First-principles data

| compound | symmetry | system | functional | computed energy band gap [eV] | observed |
|---|---|---|---|---|---|
| CAS2 | P-3c1 | - | DFT (PBE) | 4.73 | - |
| Ge2O8PbW | Cmm2 | - | DFT-LDA | 0.00 | - |
| lanthanum yttrium aluminum oxide LaYAl2O6 | I-42m | +1.6% strain applied along the [100] axis | DFT (PBEsol) | 3.65 | - |
| cubic perovskite barium metatitanate | - | at 3 gigapascals | DFT (PBE) | 1.81 | BaTiO3 (Pm-3m) at ambient pressure: band gap 3.41 eV (thermal gap from high-temperature equilibrium conductivity (above 600 C), conductivity minimum vs PO2) |